First-principles data

Q: What does DFT (r2SCAN) give for NiB4 in R-3m?
A: The density of states within about 0.2 eV of the Fermi level is 0.159 states/eV per atom.

Task: estimate the r2SCAN+rVV10 result for an atomically thin sheet of Hf3Se2 in I4/mmm (layer count 1) (remark: doubtful: the average over energy may be far from the value at the Fermi level itself, and can even change the other way).
Answer: density of states within about 0.2 eV of the Fermi level 0.265 states/eV per atom

Q: What does hybrid DFT (HSE06) give for the (100) facet of PtPb2 in I4/mcm (7.0-Å-thick slab) (remark: doubtful)?
A: The density of states within about 0.2 eV of the Fermi level is 0.311 states/eV per atom.

Task: estimate the hybrid DFT (HSE06) result for the (100) facet of ScRh2Si2 in I4/mmm (3.9-Å-thick slab).
Answer: density of states within about 0.2 eV of the Fermi level 0.410 states/eV per atom

Q: What does DFT (r2SCAN) give for the (10-10) facet of RuCoCu in P-3m1 (6.7-Å-thick slab)?
A: The density of states within about 0.2 eV of the Fermi level is 0.858 states/eV per atom, the spin polarisation near the Fermi level is -27.50 % and the largest spin moment on one atom is 2.017 μB.

Q: What does HSE12 give for the (100) facet of LaYBC2 in I4mm (5.6-Å-thick slab)?
A: The density of states within about 0.2 eV of the Fermi level is 0.430 states/eV per atom.

Q: What does HSE12 give for TaCo4Al3 in I4/mmm?
A: The density of states within about 0.2 eV of the Fermi level is 0.293 states/eV per atom, the spin polarisation near the Fermi level is -34.74 % and the largest spin moment on one atom is 1.168 μB.

Q: What does HSE12s give for Co2Cu5 in C2/m?
A: The density of states within about 0.2 eV of the Fermi level is 0.243 states/eV per atom, the spin polarisation near the Fermi level is -11.56 % and the largest spin moment on one atom is 2.018 μB.

Task: estimate the r2SCAN+D4 result for the (10-11) facet of SrLa2 in P-3m1 (9.3-Å-thick slab).
Answer: density of states within about 0.2 eV of the Fermi level 1.639 states/eV per atom

Q: What does WC give for a thin (101)-oriented layer of Ti2Pd (approximately 12 Å thick, with Bi on the outermost Ti sites)?
A: The density of states within about 0.2 eV of the Fermi level is 0.792 states/eV per atom.

Task: estimate the rev-vdW-DF2 result for a thin (001)-oriented layer of MgRhZn (thickness ≈ 14 Å, indices referred to the ordered cell, In substituted for the outermost Mg).
Answer: density of states within about 0.2 eV of the Fermi level 0.476 states/eV per atom

Task: estimate the DFT (LDA) result for a thin (10-10)-oriented layer of Zr6VGa2 (thickness ≈ 13 Å, indices referred to the ordered cell, In substituted for the outermost Ga).
Answer: density of states within about 0.2 eV of the Fermi level 1.191 states/eV per atom